| compound | symmetry | theory | remark | result |
|---|---|---|---|---|
| cubic ScHfIrPd | F-43m, cubic | r2SCAN meta-GGA | metallic, and in good metals electrons carry most of the heat | carrier thermal conductivity at room temperature according to the Wiedemann–Franz law 31 W/mK; Pugh's ratio B/G 3.95; longitudinal sound velocity 4.30 km/s; sound velocity vT (shear mode) 1.87 km/s; vm 2.11 km/s; TD 242 K; minimum lattice thermal conductivity κ_min 0.66 W/mK |
| hexagonal Nb5Ge3B | P6_3/mcm, hexagonal | r2SCAN meta-GGA | metallic, and in good metals electrons carry most of the heat | carrier thermal conductivity at room temperature according to the Wiedemann–Franz law 16 W/mK; Pugh's ratio B/G 1.66; longitudinal sound velocity 6.56 km/s; sound velocity vT (shear mode) 3.79 km/s; vm 4.21 km/s; TD 504 K; minimum lattice thermal conductivity κ_min 1.3 W/mK |
| D022-TiGa3 | - | r2SCAN meta-GGA | metallic, and in good metals electrons carry most of the heat | carrier thermal conductivity at room temperature according to the Wiedemann–Franz law 61 W/mK; Pugh's ratio B/G 1.35; longitudinal sound velocity 5.71 km/s; sound velocity vT (shear mode) 3.49 km/s; vm 3.85 km/s; TD 461 K; minimum lattice thermal conductivity κ_min 1.1 W/mK |
| hexagonal Hf2GeN | P6_3/mmc, hexagonal | r2SCAN meta-GGA | metallic, and in good metals electrons carry most of the heat | carrier thermal conductivity at room temperature according to the Wiedemann–Franz law 38 W/mK; Pugh's ratio B/G 2.03; longitudinal sound velocity 4.97 km/s; sound velocity vT (shear mode) 2.71 km/s; vm 3.02 km/s; TD 363 K; minimum lattice thermal conductivity κ_min 0.94 W/mK |
| CaCo2Si2 | I4/mmm | r2SCAN meta-GGA | metallic, and in good metals electrons carry most of the heat | carrier thermal conductivity at room temperature according to the Wiedemann–Franz law 63 W/mK; Pugh's ratio B/G 1.32; longitudinal sound velocity 7.06 km/s; sound velocity vT (shear mode) 4.33 km/s; vm 4.78 km/s; TD 580 K; minimum lattice thermal conductivity κ_min 1.5 W/mK |
| monoclinic LaNiGa | C2/m, monoclinic | r2SCAN meta-GGA | metallic, and in good metals electrons carry most of the heat | carrier thermal conductivity at room temperature according to the Wiedemann–Franz law 14 W/mK; Pugh's ratio B/G 2.17; longitudinal sound velocity 3.84 km/s; sound velocity vT (shear mode) 2.05 km/s; vm 2.29 km/s; TD 249 K; minimum lattice thermal conductivity κ_min 0.59 W/mK |
| tetragonal Nb2MoZn | P4/mmm, tetragonal | r2SCAN meta-GGA | metallic, and in good metals electrons carry most of the heat | carrier thermal conductivity at room temperature according to the Wiedemann–Franz law 41 W/mK; Pugh's ratio B/G 2.35; longitudinal sound velocity 5.73 km/s; sound velocity vT (shear mode) 2.99 km/s; vm 3.34 km/s; TD 392 K; minimum lattice thermal conductivity κ_min 1.0 W/mK |
| trigonal Mg6Rh2Pd | P-3m1, trigonal | r2SCAN meta-GGA | metallic, and in good metals electrons carry most of the heat | carrier thermal conductivity at room temperature according to the Wiedemann–Franz law 110 W/mK; Pugh's ratio B/G 1.97; longitudinal sound velocity 5.23 km/s; sound velocity vT (shear mode) 2.88 km/s; vm 3.21 km/s; TD 374 K; minimum lattice thermal conductivity κ_min 0.94 W/mK |
| Sc3PtGa2Al3 | P-62m | r2SCAN meta-GGA | metallic, and in good metals electrons carry most of the heat | carrier thermal conductivity at room temperature according to the Wiedemann–Franz law 24 W/mK; Pugh's ratio B/G 1.34; longitudinal sound velocity 6.18 km/s; sound velocity vT (shear mode) 3.78 km/s; vm 4.17 km/s; TD 477 K; minimum lattice thermal conductivity κ_min 1.1 W/mK |
| D019 ZrNi3 | P6_3/mmc, hexagonal | r2SCAN meta-GGA | metallic, and in good metals electrons carry most of the heat | carrier thermal conductivity at room temperature according to the Wiedemann–Franz law 34 W/mK; Pugh's ratio B/G 2.42; longitudinal sound velocity 5.81 km/s; sound velocity vT (shear mode) 3.00 km/s; vm 3.36 km/s; TD 427 K; minimum lattice thermal conductivity κ_min 1.2 W/mK |
| hexagonal SrPtSb | P-6m2, hexagonal | r2SCAN+rVV10 | metallic, and in good metals electrons carry most of the heat | charge-carrier thermal conductivity LσT at room temperature calculated with r²SCAN 29 W/mK; Pugh's ratio B/G 2.43; longitudinal sound velocity 3.60 km/s; sound velocity vT (shear mode) 1.85 km/s; vm 2.08 km/s; TD 207 K; minimum lattice thermal conductivity κ_min 0.46 W/mK |
| LaRuC2 | Amm2 | r2SCAN meta-GGA | metallic, and in good metals electrons carry most of the heat | carrier thermal conductivity at room temperature according to the Wiedemann–Franz law 11 W/mK; Pugh's ratio B/G 3.36; longitudinal sound velocity 5.49 km/s; sound velocity vT (shear mode) 2.54 km/s; vm 2.86 km/s; TD 343 K; minimum lattice thermal conductivity κ_min 0.96 W/mK |
| CaPdAlSi2 | I-4m2 | r2SCAN meta-GGA | metallic, and in good metals electrons carry most of the heat | carrier thermal conductivity at room temperature according to the Wiedemann–Franz law 51 W/mK; Pugh's ratio B/G 1.80; longitudinal sound velocity 6.38 km/s; sound velocity vT (shear mode) 3.60 km/s; vm 4.01 km/s; TD 459 K; minimum lattice thermal conductivity κ_min 1.1 W/mK |
| Ti2Ge | P-62m | r2SCAN meta-GGA | metallic, and in good metals electrons carry most of the heat | carrier thermal conductivity at room temperature according to the Wiedemann–Franz law 20 W/mK; Pugh's ratio B/G 1.74; longitudinal sound velocity 6.59 km/s; sound velocity vT (shear mode) 3.76 km/s; vm 4.17 km/s; TD 491 K; minimum lattice thermal conductivity κ_min 1.2 W/mK |
| Sr3Pd4Ge4 | Immm | r2SCAN meta-GGA | metallic, and in good metals electrons carry most of the heat | carrier thermal conductivity at room temperature according to the Wiedemann–Franz law 17 W/mK; Pugh's ratio B/G 2.41; longitudinal sound velocity 4.24 km/s; sound velocity vT (shear mode) 2.19 km/s; vm 2.45 km/s; TD 260 K; minimum lattice thermal conductivity κ_min 0.61 W/mK |
| tetragonal Ni2PdPtSi2 | P4mm, tetragonal | r2SCAN meta-GGA | metallic, and in good metals electrons carry most of the heat | carrier thermal conductivity at room temperature according to the Wiedemann–Franz law 67 W/mK; Pugh's ratio B/G 2.80; longitudinal sound velocity 5.53 km/s; sound velocity vT (shear mode) 2.72 km/s; vm 3.05 km/s; TD 391 K; minimum lattice thermal conductivity κ_min 1.1 W/mK |
| tetragonal Ni3RhAl4 | P4/mmm, tetragonal | r2SCAN meta-GGA | metallic, and in good metals electrons carry most of the heat | carrier thermal conductivity at room temperature according to the Wiedemann–Franz law 98 W/mK; Pugh's ratio B/G 1.94; longitudinal sound velocity 6.90 km/s; sound velocity vT (shear mode) 3.81 km/s; vm 4.25 km/s; TD 550 K; minimum lattice thermal conductivity κ_min 1.5 W/mK |
| tetragonal La2Sc2Si2N | I4/mmm, tetragonal | r2SCAN meta-GGA | metallic, and in good metals electrons carry most of the heat | carrier thermal conductivity at room temperature according to the Wiedemann–Franz law 4.6 W/mK; Pugh's ratio B/G 1.45; longitudinal sound velocity 5.85 km/s; sound velocity vT (shear mode) 3.51 km/s; vm 3.88 km/s; TD 413 K; minimum lattice thermal conductivity κ_min 0.91 W/mK |
| hexagonal HoAgPb | P6_3mc, hexagonal | r2SCAN meta-GGA | metallic, and in good metals electrons carry most of the heat | carrier thermal conductivity at room temperature according to the Wiedemann–Franz law 21 W/mK; Pugh's ratio B/G 1.90; longitudinal sound velocity 3.36 km/s; sound velocity vT (shear mode) 1.87 km/s; vm 2.08 km/s; TD 214 K; minimum lattice thermal conductivity κ_min 0.47 W/mK |
| hexagonal CaPd2Al3 | P6/mmm, hexagonal | r2SCAN meta-GGA | metallic, and in good metals electrons carry most of the heat | carrier thermal conductivity at room temperature according to the Wiedemann–Franz law 37 W/mK; Pugh's ratio B/G 1.86; longitudinal sound velocity 5.94 km/s; sound velocity vT (shear mode) 3.32 km/s; vm 3.70 km/s; TD 421 K; minimum lattice thermal conductivity κ_min 1.0 W/mK |
| monoclinic Sc3SiSe2 | C2/c, monoclinic | r2SCAN meta-GGA | metallic, and in good metals electrons carry most of the heat | carrier thermal conductivity at room temperature according to the Wiedemann–Franz law 36 W/mK; Pugh's ratio B/G 1.47; longitudinal sound velocity 6.08 km/s; sound velocity vT (shear mode) 3.63 km/s; vm 4.02 km/s; TD 437 K; minimum lattice thermal conductivity κ_min 0.99 W/mK |
| monoclinic V2Al3 | C2/m, monoclinic | r2SCAN meta-GGA | metallic, and in good metals electrons carry most of the heat | carrier thermal conductivity at room temperature according to the Wiedemann–Franz law 45 W/mK; Pugh's ratio B/G 1.46; longitudinal sound velocity 7.96 km/s; sound velocity vT (shear mode) 4.76 km/s; vm 5.27 km/s; TD 645 K; minimum lattice thermal conductivity κ_min 1.6 W/mK |
| tetragonal Ru2Al3 | I4/mmm, tetragonal | r2SCAN meta-GGA | metallic, and in good metals electrons carry most of the heat | carrier thermal conductivity at room temperature according to the Wiedemann–Franz law 87 W/mK; Pugh's ratio B/G 1.62; longitudinal sound velocity 7.16 km/s; sound velocity vT (shear mode) 4.17 km/s; vm 4.62 km/s; TD 578 K; minimum lattice thermal conductivity κ_min 1.5 W/mK |
| hexagonal Zr2NS | P6_3/mmc, hexagonal | r2SCAN meta-GGA | metallic, and in good metals electrons carry most of the heat | carrier thermal conductivity at room temperature according to the Wiedemann–Franz law 26 W/mK; Pugh's ratio B/G 1.71; longitudinal sound velocity 7.07 km/s; sound velocity vT (shear mode) 4.05 km/s; vm 4.50 km/s; TD 543 K; minimum lattice thermal conductivity κ_min 1.4 W/mK |